Calculated properties

When Ir₂Si/ZnTe (001) is calculated with r2SCAN meta-GGA, the interface energy per unit area is 1.34 J/m^2.

We ran r2SCAN meta-GGA on Ti₅Si₃/N-terminated diamond (111) and found that its interface energy per unit area is 5.06 J/m^2.